Computed values

- α-Ge, defect pair of a substitutional Bi dopant and a substitutional B dopant, at the measured lattice, charge 0, atom: Bi with 1 B at 2.41 Å and 3 Ge at 2.70 Å, part of the defect: r2SCAN ΔSCF (remark: such values missed their lab check, which had only other elements; one k-point can split like atoms by about 0.3 eV; the frozen core may make Bi's shifts too large) core-level Bi 4f binding-energy shift (relative to Bi on Ge's site at charge +1) -0.24 eV, initial-state part of the Bi 4f shift (relative to Bi on Ge's site at charge +1) -0.26 eV, final-state (screening) part of the Bi 4f shift (relative to Bi on Ge's site at charge +1) 0.02 eV